Task: estimate the r²SCAN result for diffusion of interstitial N in diamond-cubic Ge (q = +1) (remark: The final single points moved r2SCAN's barrier by -0.13 eV, so it depends on the k-points, or on which electronic state a run finds).
Answer: migration energy for three-dimensional diffusion 0.58 eV

Q: What does r²SCAN+rVV10 give for a neutral Ag monovacancy in ordered AgGa0.5Al0.5Te2 (space group #82) (2c position, (x, y, z) = (0, 0.5, 0.25), silver-rich environment)?
A: The defect formation energy is 0.45 eV.

Q: What does r²SCAN with HSE06 band edges give for a Cl-on-O substitution in tetragonal TbPO4 (remark: 4f levels left out)?
A: The (1+/1−) transition level above the valence band is 4.50 eV and the (1+/1−) transition level below the conduction band is 3.38 eV.

Q: What does r²SCAN with HSE06 band edges give for an Al-on-Si substitution in Fe1 Ru1 Si1 Ti1 (space group #216)?
A: The (0/1−) acceptor level above the valence band is 0.00 eV and the (0/1−) acceptor level below the conduction band is 1.37 eV.

Q: What does r²SCAN give for α-cristobalite GaPO4(001) (outermost layer a half-occupied layer of Ga, subsurface O, from the bulk band edges)?
A: The IP is 8.81 eV.

Task: estimate the r²SCAN result for Bi1 O4 Zr1 (space group #2).
Answer: ΔEf -2.38 eV per atom

Task: estimate the r²SCAN+U result for a (001) slab of nickelpicromerite (K2Ni(SO4)2·6H2O) (outermost layer H, subsurface a half-occupied layer of H, OH, 2 O, KH and SO2H).
Answer: occupied surface-state energy relative to the VBM 0.72 eV, depth of empty surface states below the conduction band minimum 0.40 eV and tensile surface stress τ averaged over in-plane directions 0.1 N/m

Task: estimate the r²SCAN+rVV10 with HSE06 band edges result for a Se-on-Sb antisite in Sb2 Se2 Te1 (space group #160) (3a site, fractional coordinates 0, 0, 0, growth limit where the defect forms most readily).
Answer: formation energy at the VBM for charge state +1 1.04 eV, formation energy at the VBM for charge state 0 1.15 eV and formation energy at the VBM for charge state -1 1.42 eV

Q: What does r²SCAN+U give for Ba2 La2 Ni1 O12 Te2(0001) (space group #148) (outermost layer Ba, subsurface 3 O, from the bulk band edges)?
A: The electron affinity is 1.16 eV.

Q: What does RPA+ on r²SCAN's orbitals give for diffusion of interstitial As in polar orthorhombic HfO2 (q = -1) (remark: this method missed its lab check)?
A: The [1 0 0] migration barrier is 0.57 eV.

Task: estimate the r²SCAN+rVV10 result for Na1 Pr1 Se2 (space group #166).
Answer: ΔEf -1.95 eV per atom

Q: What does r²SCAN+rVV10 with HSE06 band edges give for a Cu-on-Sn antisite in Al1 Cu1 Se4 Sn1 (space group #82) (remark: further charges may be stable)?
A: The unpaired electron number in the q = 0 state is 3, the unpaired electron number in the q = -1 state is 2 and the unpaired electron number in the q = -2 state is 1.

Task: estimate the r²SCAN+rVV10 result for ordered Mg0.125Cd0.875Te(110) (space group #216) (outermost layer Cd4Te4, subsurface MgCd3Te4, from the bulk band edges).
Answer: electron affinity 4.26 eV

Q: What does r²SCAN on a learned potential's paths give for diffusion of interstitial O in C5 O1 Ti6 (space group #12) (path: the easiest)?
A: The barrier height for migration is 0.63 eV.

Task: estimate the r²SCAN result for Ge1 K1 Na1 O3(110) (space group #33) (outermost layer Na, subsurface KO).
Answer: displacement of surface sodium atoms away from the middle of the slab -0.14 angstrom

Q: What does r²SCAN with HSE06 band edges give for Mn on Mg's site in SrMgP3O2N5 (space group P21/c)?
A: The (0/1−) acceptor level above the valence band is 5.00 eV, the (0/1−) acceptor level below the conduction band is 0.62 eV, the (1−/3−) transition level above the valence band is 5.41 eV and the (1−/3−) transition level below the conduction band is 0.21 eV.

Q: What does HSE06 give for interstitial N in diamond cubic Si (space group #227) (remark: shallow levels aren't counted)?
A: The highest stable charge state q_max is 1 e and the most negative thermodynamically stable charge state is -1 e.

In the lab, Ni2Si (Pnma) shows a work function of 4.9 eV.
Task: estimate the r²SCAN result for theta-Ni2Si(10-10) (space group #194) (outermost layer NiSi, subsurface 2 Ni).
Answer: work function Φ 4.84 eV

Q: What does r²SCAN with HSE06 band edges give for a N-on-O substitution in Bi2 O3 (space group #14) (Wyckoff position 4e at (0.22, 0.05, 0.34)) (remark: further charges may be stable)?
A: The (3+/1−) transition level above the valence band is 1.07 eV and the (3+/1−) transition level below the conduction band is 2.27 eV.

Task: estimate the HSE06 result for a Ni-on-Al substitution in rocksalt AlN.
Answer: (2−/3−) triple acceptor level above the valence band 5.91 eV and (2−/3−) triple acceptor level below the conduction band 0.15 eV

Task: estimate the r²SCAN result for a random alloy of Gd2Si0.375Ge0.625O5 (space group #14).
Answer: average magnitude of the local Gd spin moment (atomic spheres) 6.86 Bohr magnetons

Q: What does r²SCAN give for the (100) surface of CaWO4 (space group I41/amd) (ending in O over CaWO2)?
A: The displacement of surface oxygen atoms away from the middle of the slab is -0.08 angstrom.

Task: estimate the HSE06 result for interstitial C in Al2CS (space group I-42d).
Answer: (2+/1+) double donor level above the valence band 1.68 eV and (2+/1+) double donor level below the conduction band 0.84 eV

Q: What does r²SCAN+rVV10 with HSE06 band edges give for P on Se's site in AgIn3P2Se2 (space group P-4m2)?
A: The unpaired electron number in the q = +1 state is 0.00, the unpaired electron number in the q = 0 state is 1 and the unpaired electron number in the q = -1 state is 0.00.